Calculated properties

Within LC-ωPBE-D3(BJ)/SMD//B3LYP-D4, the aqueous cleavage of the Si-H bond of SiH2(CH3)-H (a cluster model of hydrogen-rich SiC or SiCO) by HF (with 3 extra water molecules treated explicitly, 1 mol L⁻¹ etchant, direct pathway involving no adduct) (remark: this method missed its lab check; the change with temperature is unreliable) is found to have a log10 of the Eyring rate constant per bond (s⁻¹) at 80 °C and 1 M etchant of -2.9.
H₃O⁺-mediated hydrolytic rupture of the Ti–N bond of the oxidized titanium nitride surface model TiF₃-NH₂ in aqueous acid (1 M etchant, +3 explicit H2O, hydrolytic cleavage) was studied in LC-ωPBE-D3(BJ)/SMD//B3LYP-D4 (remark: this method missed its lab check; the change with temperature is unreliable; the metal has fewer neighbors than in many solids, so may react far more easily than its film; the metal may hold too few waters; ωB97M-V's barriers on metals are below measured ones), where its log10 of the Eyring rate constant per bond (s⁻¹) at 80 °C and 1 M etchant equals 2.8 and its log10 of the Eyring rate constant per bond (s⁻¹) at 160 °C and 1 M etchant equals 4.9.
Si–N bond cleavage by aqueous HF₂⁻ in the silicon nitride cluster model Si(OH)₃-NH₂ (no further explicit solvent waters, etchant at 1 M, associative pathway) was studied in PBE0-D3(BJ)/SMD//B3LYP-D4 (remark: this method missed its lab check; the change with temperature is unreliable; with so few waters the barrier may be far off; ωB97M-V's Si-N barriers are far below those from measured etch rates), where its log10 of the Eyring rate constant per bond (s⁻¹) at 80 °C and 1 M etchant equals 3.4.
Within ωB97M-V/C-PCM//B3LYP-D4, Sn-O bond breaking in Sn(OH)₃-OZn(OH)(H₂O)₂ by aqueous H₃PO₄, as a cluster model of an oxide of In, Ga, Zn or Sn (IGZO, ITO and the like) (pathway with the entering group first bound to the metal, at 1 M etchant with 3 more explicit waters) (remark: this method missed its lab check; the change with temperature is unreliable; the metal has fewer neighbors than in many solids, so may react far more easily than its film; the metal may hold too few waters; ωB97M-V's barriers on metals are below measured ones; forms with a further bridge, which can be much lower, were left out) is found to have a log10 of the Eyring rate constant per bond (s⁻¹) at 80 °C and 1 M etchant of 5.8 and a log10 of the Eyring rate constant per bond (s⁻¹) at 160 °C and 1 M etchant of 7.1.
Si-Si bond cleavage in SiH(SiH₃)₂-SiH₃ (a cluster model of silicon) by HF₂⁻ in aqueous solution (plus 2 explicit H2O, etchant conc. 1 M, proceeding associatively) was studied in PBE0-D3(BJ)/SMD//B3LYP-D4 (remark: this method missed its lab check; the change with temperature is unreliable), where its log10 of the Eyring rate constant per bond (s⁻¹) at 80 °C and 1 M etchant equals -5.0.
the hydrolytic cleavage of the Si-O bond in aqueous Si(CH₃)(OH)₂-OH (a cluster representing a low-k OSG dielectric) (associative pathway in pure water, 3 extra explicit H2O) was studied in LC-ωPBE-D3(BJ)/SMD//B3LYP-D4 (remark: this method missed its lab check; the change with temperature is unreliable), where its log₁₀(k_TST/s⁻¹) per bond (pure H₂O, 80 °C) equals -5.9 and its log₁₀(k_TST/s⁻¹) per bond (pure H₂O, 160 °C) equals -4.1.
Within PBE0-D3(BJ)/SMD//B3LYP-D4, the wet-etch step in which OH⁻, with N(CH₃)₄⁺ present, breaks the Si-Si bond of SiH-Si at a corner of a ten-atom silicon cluster terminated by H (cluster model of the (111) Si face), in aqueous solution (associative mechanism, 3 additional explicit waters, preformed etchant complex at 1 mol/L) (remark: this method missed its lab check; the change with temperature is unreliable) is found to have a log10 of the per-bond transition state theory rate in s⁻¹ at 80 °C with 1 M preformed etchant complex of 3.5.
Within PBE0-D3(BJ)/SMD//B3LYP-D4, the splitting of the Ge-Ge bond by HF under aqueous conditions in the GeH₂(GeH₃)-GeH₃ cluster representing germanium (no further explicit waters, etchant at 1 mol/L, direct path with no adduct) (remark: this method missed its lab check; the change with temperature is unreliable; ωB97M-V's barriers for Ge and SiGe are far above those from measured etch rates) is found to have a log10 of the Eyring rate constant per bond (s⁻¹) at 80 °C and 1 M etchant of -16.6.